PBE predicts that ordered Zr0.5Ti0.5O2 [I4_1/a, no. 88] (remark: doubtful: it includes the strain energy of another functional's geometry) has a mixing energy relative to ZrO2 and TiO2 in the P42/nmc structure of -62.14 meV atom⁻¹.